Calculated properties

We ran B2GP-PLYP-D3(BJ)//ωB97X-D3(BJ) on the gas-phase dissociative ionization e⁻ + SiMe(NEt2) → Si(NEt2)⁺ + CH3 + 2 e⁻ (remark: not checked against measurements) and found that its reaction threshold energy from thermochemistry at 0 K is 9.04 eV. When the gas-phase dissociative ionization e⁻ + Ga(OiPr) → Ga + OiPr⁺ (rearranged) + 2 e⁻ is calculated with PBE0-D3(BJ)//ωB97X-D3(BJ) (remark: not checked against measurements), the reaction threshold energy from thermochemistry at 0 K is 9.64 eV. We ran CCSD(T)//ωB97X-D3(BJ) on the reaction AlCl₂(OH)(g) + e⁻ → AlCl₂⁺(g) + OH(g) + 2e⁻ (remark: not checked against measurements) and found that its reaction threshold energy from thermochemistry at 0 K is 13.30 eV. When the gas-phase dissociative ionization e⁻ + AsH2(SiMe3) → AsH2 + SiMe3⁺ + 2 e⁻ is calculated with PBE0-D3(BJ)//ωB97X-D3(BJ) (remark: not checked against measurements), the reaction threshold energy from thermochemistry at 0 K is 9.14 eV. When the gas-phase dissociative electron attachment e⁻ + CuCp2 → CuCp⁻ + Cp is calculated with r2SCAN-D4//ωB97X-D3(BJ) (remark: not checked against measurements; a structure keeps a stray imaginary mode), the reaction threshold energy from thermochemistry at 0 K is 1.39 eV. When the gas-phase dissociative electron attachment e⁻ + SeMe(SH) → Se(SH) + CH3⁻ is calculated with PBE0-D3(BJ)//ωB97X-D3(BJ) (remark: not checked against measurements), the reaction threshold energy from thermochemistry at 0 K is 2.41 eV. We ran PBE0-D3(BJ)//ωB97X-D3(BJ) on the TaH₄⁺ + H + 2e⁻ channel in electron ionization of gaseous TaH₅ (remark: not checked against measurements) and found that its reaction threshold energy from thermochemistry at 0 K is 10.48 eV. When the gas-phase ion-pair formation e⁻ + RhMeCl2 → RhCl2⁻ + CH3⁺ + e⁻ is calculated with B2GP-PLYP-D3(BJ)//ωB97X-D3(BJ) (remark: not checked against measurements; a ground state's spin is unsure), the reaction threshold energy from thermochemistry at 0 K is 8.33 eV.